First-principles data

HSE06 run on ordered PbSnS0.5Te1.25Se0.25 (P2/m) (remark: doubtful: it includes the strain energy of another functional's geometry) finished: energy of mixing from Pb2Sn2SSe3 and Pb2Sn2STe3 in the R-3m structure = 6.517 meV/atom
r²SCAN run on Pb4Sn4S2Te3Se3 (P2/m) (remark: doubtful: the cell and its end members may not have kept one structure) finished: energy of mixing from Pb2Sn2SSe3 and Pb2Sn2STe3 in the R-3m structure = 22.03 meV/atom